Calculated properties

compound & symmetry & system & functional & remark & result \\
\hline
Sn$_2$S$_3$Te & P3m1 & -3% uniaxial strain along [1-100] & SCAN & - & electronic DOS in a window of about ±0.2 eV centered on the Fermi energy 0.269 states/eV per atom \\
Ti$_5$ZnSn$_2$ & I4/mmm & on the lattice of Ti5ZnGa2 & DFT (r2SCAN) & - & electronic DOS in a window of about ±0.2 eV centered on the Fermi energy 0.888 states/eV per atom \\
Zr$_2$Si & P4/nmm & - & DFT (LDA) & - & electronic DOS in a window of about ±0.2 eV centered on the Fermi energy 0.648 states/eV per atom \\
Sn$_3$Te & P4/mmm & - & r2SCAN+rVV10 & doubtful & electronic DOS in a window of about ±0.2 eV centered on the Fermi energy 0.446 states/eV per atom; average Fermi velocity 8.151 10⁵ m/s \\
YZnSn & P6$_3$/mmc & - & hybrid DFT (HSE06) & - & electronic DOS in a window of about ±0.2 eV centered on the Fermi energy 0.382 states/eV per atom \\
HgI & P6$_3$mc & at 0.5 GPa & DFT (LDA) & doubtful & electronic DOS in a window of about ±0.2 eV centered on the Fermi energy 0.415 states/eV per atom; average Fermi velocity 3.573 10⁵ m/s \\
Sc$_3$CoAg$_2$ & P4/mmm & +1.5% biaxial strain in the (001) plane & PBEsol+SOC & - & electronic DOS in a window of about ±0.2 eV centered on the Fermi energy 0.849 states/eV per atom; maximum site-projected spin moment 0.697 Bohr magnetons; largest single-atom μ$_{orb}$ (magnitude) 0.043 Bohr magnetons \\
LuZrN2 & P4/mmm & - & r2SCAN+rVV10 & - & electronic DOS in a window of about ±0.2 eV centered on the Fermi energy 0.211 states/eV per atom; average Fermi velocity 9.406 10⁵ m/s \\